reduced-density amorphous InGaZnO₄ (ρ = 4.75 g cm⁻³), O atom (bonded to 3 In and 1 Ga; 2.70 Å from the defect) at an O vacancy (charge +2; the missing O was bonded to 3 In; nearest metals In at 2.2 Å, In at 2.3 Å, In at 2.6 Å, Ga at 3.3 Å and Zn at 3.7 Å)
functional: HSE06 on r2SCAN geometries
remark: such values missed their lab check; a learned potential made the glass; includes a lasting rearrangement of the glass
¹⁷O NMR quadrupolar coupling parameter C_Q: -1.86 MHz